Computed values

PtS<sub>2</sub> in P-3m1, #164, 2D sheet, layer count 1 | LDA (VWN) | CBM effective mass 0.37 m_e
Mg2TiGeO6 in R3 | GGA-PBEsol | CBM effective mass 1.36 m_e